Calculations on the band of the Si-O stretch of O bonded to Hf and Si (mixed with the rock of CH3 bonded to C; one mode per cell) at the reacting site after the step O-HfCl3* + iPrOH → O-HfCl2(OiPr)* + HCl (earlier: HfCl4 binds at O-H and loses Cl as HCl) on hydroxylated (101) face of α-cristobalite SiO2 with 4.9 OH nm⁻² present as single silanols (1.6 nm² cell) with rev-vdW-DF2 (remark: the product may have lower forms) yield a mean bond distance of the stretching bonds of 1.620 Å.